{"compound": "gas-phase conversion of HfCl4 to Hf(PH2)Cl3 via protonolysis by PH3 with release of HCl", "method": "ωB97X-D3(BJ)", "length of the reacting Hf–Cl bond in the first reactant [Å]": 2.31, "MBO(Hf–Cl) for the reacting bond in the first reactant": 1.17, "Hirshfeld atomic charge on hafnium in reactant 1 [e]": 0.66, "bond distance d(H–P) (reactant 2, reacting bond) [Å]": 1.42, "Mayer bond order of the reacting H-P bond in the second reactant": 0.98}
{"compound": "HfCl4 + BBr3 → HfBrCl3 + BBr2Cl ligand-exchange transition state in the gas phase", "system": "step 1 of 2 on the singlet surface", "method": "ωB97X-D3(BJ)", "Hf-Cl internuclear distance for the bond broken in going from reactants to products [Å]": 2.41, "Hf-Cl Mayer bond order (bond broken by the reaction)": 0.88, "B-Br internuclear distance for the bond broken in going from reactants to products [Å]": 1.98, "B-Br Mayer bond order (bond broken by the reaction)": 1.03, "d(Hf–Br) for the bond formed by the reaction [Å]": 2.86, "Hf-Br MBO (bond formed on reaction)": 0.38}